| crystal | symmetry | system | functional | result |
|---|---|---|---|---|
| WTe₂I | Pmmn | - | r²SCAN+rVV10 | I 5p orbital occupancy per atom 5.1; normalized first moment of the occupied I 5p projected density of states about EF -2.44 eV |
| CsNa2Bi | Pmmn | - | r²SCAN with spin–orbit coupling | spin splitting ΔEVB 0.00 meV; linear spin-splitting coefficient for holes 0.00 eV Å; spin splitting ΔCB 0.00 meV; coefficient α of the linear-in-k spin splitting in the conduction band 0.00 eV Å |
| ScRhZn₄ | F4̄3m | - | HSE | calculated Eg (direct) 0.87 eV; calculated band gap including spin-orbit coupling 0.54 eV |
| IrCu₅Al₆ | Immm | - | r²SCAN | Bader volume averaged over Ir sites 29.0 Å3; Bader volume averaged over Cu sites 17.2 Å3; Bader volume averaged over Al sites 6.8 Å3 |
| TaVGe₄ | C2/m | - | r²SCAN | E_form -0.1 eV per atom |
| C₁₆H₈Br₂F₄N₂ | P1̄ | - | r²SCAN+rVV10 shifted to the HSE06 gap | refractive index at 589 nm in a direction 12° from the a axis 1.51; principal refractive index at 589 nm (axis inclined 34° to c) 1.98; n(589 nm) at 60° from the b axis 2.06 |
| C₂₈H₂₆N₄NiS₄ | P1̄ | - | r²SCAN+rVV10 | electric field gradient Vzz at Ni -15.7 ×10²¹ V/m²; quadrupole asymmetry parameter for nickel 0.10; magnitude of the Ni quadrupole coupling constant 61.3 MHz; highest Ni NQR frequency 30.7 MHz |
| MgPdPt | P6₃/mmc | - | r²SCAN | E_form -0.6 eV per atom |
| RbMnHfF₇ | Cmcm | - | r²SCAN+U | electron effective mass 0.57 m_e |
| Rb₃KTl₂Cl₆ | C2/m | - | r²SCAN+rVV10 | electron density-of-states effective mass 0.64 m_e; Nc at room temperature 1.3e+19 cm⁻³; gap to the next-higher conduction band 0.90 eV; hole effective mass mp* 7.1 m_e; density of states effective mass of holes 10 m_e; Nv at room temperature 8.2e+20 cm⁻³ |
| BaNi₂Sn | R3̄m | - | r²SCAN | Sn 5p orbital occupancy per atom 3.5; normalized first moment of the occupied Sn 5p projected density of states about EF -2.96 eV |
| BaSr₂CrF₈ | P1̄ | - | r²SCAN+U | second-order elastic constant C45 -3.1 GPa; second-order elastic constant C46 -0.8 GPa; second-order elastic constant C56 -0.9 GPa |
| YInGeS₄ | P2₁ | - | r²SCAN+rVV10 | E_form -1.1 eV per atom |
| IrPtGe₂ | P2₁/m | Ir-193 Mossbauer data | r²SCAN | Ir Mössbauer isomer shift with respect to iridium metal -0.78 mm/s |
| Hf₄CuAg | P4/mmm | - | r²SCAN | worst-axis ρ0λ 39.2 ×10⁻¹⁶ Ω m² |
| Mg2PdSn | P63/mmc | - | r²SCAN | magnitude of the Pd quadrupole coupling constant 52.1 MHz; highest Pd NQR frequency 15.6 MHz; electric field gradient Vzz at Sn 23.3 ×10²¹ V/m²; quadrupole asymmetry parameter for tin 0.00 |